First-principles data

The reaction Hf-O + H2S → Hf-SH + H-O of one molecule with one Hf-O bond in HfSiO4 (amorphous) (d(Hf–O) = 2.07 Å, chosen as typical, attacked HfO_6 site, leaving O coordinated by 1 Si and 2 Hf (100°, 141° to the bond), molecule beside the bond, unreacted) was studied in r2SCAN+rVV10 (remark: a learned potential made the glass), where its distance from the attacked Hf to the leaving O equals 2.06 Å, its distance from the attacked Hf to the molecule's S equals 2.91 Å, its distance from the molecule's S to the transferred H equals 1.33 Å and its distance from the leaving O to the transferred H equals 4.11 Å.

Within DFT-LDA, Pca2₁ Hf0.75Zr0.25O2 with 6.25% Ge on the cation sites (zero stress, one Hf23Zr7Ge2O64 special quasirandom structure (SQS)) (remark: not checked against measurements) is found to have a lattice constant a of 5.207 Å, a lattice constant b of 4.967 Å and a lattice constant c of 4.995 Å.

Within r2SCAN meta-GGA, a Zn atom (with a share of the trapped electrons; neighbours O at 1.95, 2.09 and 2.14 Å; H at 2.18 Å; nearest metal Ga at 2.47 Å; 2.08 Å from the defect) at an O vacancy holding one H (charge -1; as H on metal; the missing O was bonded to 2 Ga and 1 Zn; nearest metals Ga at 1.9 Å, Zn at 2.1 Å, Ga at 2.6 Å, Zn at 3.0 Å and Zn at 3.1 Å) in amorphous Ga-Zn-O with Ga:Zn = 1:1 (remark: not checked against measurements; a learned potential made the glass; metals trap two of the electrons; without the cell's charged background, about 0.2 eV higher per unit of positive charge; with the core hole its sign may differ) is found to have an initial-state Zn 1s binding-energy shift (relative to its element's mean in the defect-free film) of 0.62 eV and an initial-state Zn 1s binding-energy shift (relative to the same atom without the defect) of 0.44 eV.

Within HSE06 hybrid DFT, Hf0.5Zr0.5O2 (orthorhombic, Pca21, polar) with 1.56% of the anions replaced by Se (at zero stress, single quasirandom Hf16Zr16O63Se supercell without domain walls, tensor axes: 1 long axis, 3 along P (P = 0 in fluorite)) (remark: not checked against measurements) is found to have an elastic constant C11 of 359 GPa, an elastic constant C22 of 397 GPa, an elastic constant C33 of 387 GPa, an elastic constant C23 of 128 GPa, an elastic constant C13 of 102 GPa and an elastic constant C12 of 137 GPa.

An ordered monolayer of the sulfonic acid C8H18O3S (R-SO3H → RSO3* + ½ H2, R = octyl) on pristine (111) facet of Ir (areal density 4.49 nm⁻², 2-molecule supercell) was studied in BEEF-vdW on rev-vdW-DF2 geometries (remark: this kind of calculation missed its lab check; such changes were mostly too negative), where its change in work function on coating equals -1.78 eV.

Within DFT (PBEsol), the band of the symmetric Cu-O stretch of O bonded to three Cu (one mode per cell) at the reacting site after the step MoO2Cl2 → MoOCl2* + O* on pristine Cu(111) slab (computational cell 0.9 nm² in area) (remark: not checked against measurements; the product may have lower forms) is found to have an infrared intensity (per cell, field normal to the surface) of 2.1 km/mol.

Within HISS, a Lu–Lu defect pair (Lu_Hf–Lu_Hf) in monoclinic HfO2 (spin state with total moment 1 μB for defect charge -1 and 0 μB for defect charge -2, metastable form of the defect at charge -2) (remark: one charge is never the lowest (negative U); the pair isn't bound at some charges; this method missed its lab check) is found to have a transition level above valence band (-1/-2) of 1.50 eV and a transition level below conduction band (-1/-2) of 5.07 eV.

Within PBEsol on r2SCAN geometries, Al-site Ti in cubic AuAl2 in Fm-3m, No. 225 (Δμi ≤ 0 and vacancy E_f ≥ 0 as the only bounds on the rich limits, no limits from other compounds) (remark: not checked against measurements) is found to have a solution energy (Au-rich, Ti from bulk Ti) of -0.10 eV and a solution energy (Al-rich, Ti from bulk Ti) of 0.58 eV.